Q: What does r²SCAN+rVV10 give for Fm-3m TiN(100) on Pm-3m KZnF3(100) (remark: this method failed a lab check: work of separation)?
A: The work of separation W_sep is 1.75 J/m^2.

Task: estimate the r²SCAN+rVV10 result for P21/m MoTe2(001) on P21/c ZrO2(11-1) (remark: this method failed a lab check: work of separation).
Answer: work of separation W_sep 0.479 J/m^2

Q: What does r²SCAN give for MgMoN2 (P63/mmc)?
A: The computed E_gap is 0.85 eV.

Task: estimate the r²SCAN with HSE06 band edges result for AuOs in contact with a-Al2O3 (remark: a learned potential made the glass; doubtful).
Answer: p-SBH 3.63 eV

Q: What does r²SCAN give for Sc6In2O (Fm-3m) (remark: the crystal is unstable)?
A: The exothermicity of the reaction with Mg(s) is 0.06 eV per Mg atom.

Q: What does r²SCAN+rVV10 give for cubic SrO(100) on top of cubic La2Zr2O7(110)?
A: The work of separation W_sep is 1.16 J/m^2, the shortest film–substrate distance is 2.10 Å and the interfacial dipole shift is -1.06 eV.

Q: What does r²SCAN+rVV10 with HSE06 band edges give for the cubic CaF2(111)/hexagonal ScAl3C3(0001) heterojunction?
A: The valence band offset E_v(CaF2) − E_v(ScAl3C3) is -8.33 eV and the conduction band offset E_c(CaF2) − E_c(ScAl3C3) is 0.433 eV.

Q: What does r²SCAN give for LiZnBe5BO8 (P-42m)?
A: The volume per atom is 7.4 Å³/atom.